r2SCAN run on Cu3Ga8Lu3 (Immm, #71), r2SCAN structure, axes a < b < c finished: ballistic conductance per area (across the (001) plane) = 0.233 ×10¹⁵ S/m², ballistic conductance per area (across the (100) plane) = 0.317 ×10¹⁵ S/m², ballistic conductance per area (across the (010) plane) = 0.324 ×10¹⁵ S/m², ballistic conductance per area (across the (110) plane) = 0.315 ×10¹⁵ S/m², ballistic conductance per area (across the (101) plane) = 0.310 ×10¹⁵ S/m², ballistic conductance per area (across the (011) plane) = 0.316 ×10¹⁵ S/m²